An ordered alloy with germanium at a site fraction x = 1/16 on the ruthenium sublattice of Ru (ruthenium) [No. 194] (neutral Ru15Ge supercell, space group P-6m2, uniaxial tension along [0001], all other stress components relaxed) was studied in r2SCAN (remark: run without spin, though a magnetic state lies lower at the highest stress), where its true tensile stress (at 1% tensile strain) equals 4.86 GPa, its true tensile stress (at 2.5% tensile strain) equals 11.6 GPa, its true tensile stress (at 5% tensile strain) equals 21.2 GPa, its true tensile stress (at 7.5% tensile strain) equals 28.9 GPa, its true tensile stress (at 8.8% tensile strain) equals 31.5 GPa and its true tensile stress (at 10% tensile strain) equals 33.2 GPa. Al3Sc (scandium trialuminide) [No. 221] (L1_2, 8 GPa constant pressure, tensile load along [100], other stress components relaxed, stress and strain referenced to the state under pressure) was studied in RPBE (remark: past the first instability in r2SCAN), where its true tensile stress (at 47.5% tensile strain) equals 23.9 GPa, its true tensile stress (at 50% tensile strain) equals 23.8 GPa, its true tensile stress (at 52.5% tensile strain) equals 23.6 GPa and its true tensile stress (at 55% tensile strain) equals 23.4 GPa. An ordered alloy with Cr on 1 of 16 W sites in W [Im-3m] (neutral W15Cr cell of symmetry Pm-3m, in tension along [100], other stresses relaxed) was studied in PBEsol, where its true tensile stress (at 15% tensile strain) equals 28.7 GPa and its true tensile stress (at 17.5% tensile strain) equals 27.5 GPa. ZrSi2 (zirconium disilicide) [No. 63] (C49 structure with c < a < b, stretched along [001], all other stresses fully relaxed) was studied in RPBE (remark: past the first instability in r2SCAN), where its true tensile stress (at 23.1% tensile strain) equals 24.5 GPa, its true tensile stress (at 23.8% tensile strain) equals 24.5 GPa, its true tensile stress (at 24.4% tensile strain) equals 24.1 GPa and its true tensile stress (at 25% tensile strain) equals 3.19 GPa.